{"formula": "Rb3Ag2PdF9", "sg": "P-3m1", "xc": "r2SCAN", "net magnetization [Bohr magnetons per atom]": 0.00}
{"formula": "HfTiCo2Cu2Al2", "sg": "P-4m2", "xc": "r2SCAN", "net magnetization [Bohr magnetons per atom]": 0.00}
{"formula": "Rb2MnFeCl6", "sg": "Immm", "xc": "r2SCAN+U+rVV10", "net magnetization [Bohr magnetons per atom]": 0.10}
{"formula": "ZnNi2AsO6", "sg": "P1", "xc": "r2SCAN+U", "net magnetization [Bohr magnetons per atom]": 0.00}
{"formula": "CaCu2F11", "sg": "I4/mcm", "xc": "r2SCAN", "net magnetization [Bohr magnetons per atom]": 0.00}
{"formula": "BaYb6Si7O24", "sg": "P21/m", "xc": "r2SCAN", "net magnetization [Bohr magnetons per atom]": 0.05}
{"formula": "K3MgNp2O9", "sg": "P-3m1", "xc": "r2SCAN", "net magnetization [Bohr magnetons per atom]": 0.00}
{"formula": "CuMnGaS4", "sg": "P4122", "xc": "r2SCAN", "net magnetization [Bohr magnetons per atom]": 0.00}
{"formula": "ScTi2AuN", "sg": "P4/mmm", "xc": "r2SCAN", "net magnetization [Bohr magnetons per atom]": 0.00}
{"formula": "CaHgF6", "sg": "R-3", "xc": "r2SCAN", "net magnetization [Bohr magnetons per atom]": 0.25}
{"formula": "FeRuPt6", "sg": "C2/m", "xc": "r2SCAN", "net magnetization [Bohr magnetons per atom]": 0.00}
{"formula": "MnNiRuGe", "sg": "F-43m", "xc": "r2SCAN", "net magnetization [Bohr magnetons per atom]": 1.25}
{"formula": "NiRh3", "sg": "I4/mmm", "xc": "r2SCAN", "net magnetization [Bohr magnetons per atom]": 0.44}
{"formula": "Hf4Co2In5", "sg": "P2/m", "xc": "r2SCAN", "net magnetization [Bohr magnetons per atom]": 0.00}
{"formula": "TiTa6Sn", "sg": "Amm2", "xc": "r2SCAN", "net magnetization [Bohr magnetons per atom]": 0.06}
{"formula": "Mg2RhPt9", "sg": "P4/mmm", "xc": "r2SCAN", "net magnetization [Bohr magnetons per atom]": 0.00}
{"formula": "K2RaAm2O7", "sg": "I4/mmm", "xc": "r2SCAN", "net magnetization [Bohr magnetons per atom]": 0.00}
{"formula": "Mg14MnGa", "sg": "Amm2", "xc": "r2SCAN", "net magnetization [Bohr magnetons per atom]": 0.25}
{"formula": "NpNbO4", "sg": "C2/c", "xc": "r2SCAN", "net magnetization [Bohr magnetons per atom]": 0.00}
{"formula": "BaMnPuO6", "sg": "P-31c", "xc": "r2SCAN+U", "net magnetization [Bohr magnetons per atom]": 0.56}
{"formula": "EuCr2(P2O7)2", "sg": "P-1", "xc": "r2SCAN+U", "net magnetization [Bohr magnetons per atom]": 0.62}
{"formula": "KCoMn2Br8", "sg": "P2/m", "xc": "r2SCAN+U+rVV10", "net magnetization [Bohr magnetons per atom]": 0.50}
{"formula": "RbZnMnCl5", "sg": "C2/c", "xc": "r2SCAN+U+rVV10", "net magnetization [Bohr magnetons per atom]": 0.00}
{"formula": "Sr2Ti2O5", "sg": "Cmmm", "xc": "r2SCAN+U", "net magnetization [Bohr magnetons per atom]": 0.00}
{"formula": "Gd4Fe4O11", "sg": "P1", "xc": "r2SCAN+U", "net magnetization [Bohr magnetons per atom]": 0.00}
{"formula": "Co3Ga", "sg": "Immm", "xc": "r2SCAN", "net magnetization [Bohr magnetons per atom]": 1.29}
{"formula": "CaGd2O4", "sg": "Fd-3m", "xc": "r2SCAN", "net magnetization [Bohr magnetons per atom]": 0.00}
{"formula": "Ag3RhF7", "sg": "Cm", "xc": "r2SCAN", "net magnetization [Bohr magnetons per atom]": 0.09}
{"formula": "V2FeGa", "sg": "Ama2", "xc": "r2SCAN", "net magnetization [Bohr magnetons per atom]": 0.21}
{"formula": "PaVSiO6", "sg": "P312", "xc": "r2SCAN", "net magnetization [Bohr magnetons per atom]": 0.00}
{"formula": "La3GdN4", "sg": "P1", "xc": "r2SCAN", "net magnetization [Bohr magnetons per atom]": 0.88}
{"formula": "Ti5Sn", "sg": "P-62m", "xc": "r2SCAN", "net magnetization [Bohr magnetons per atom]": 0.07}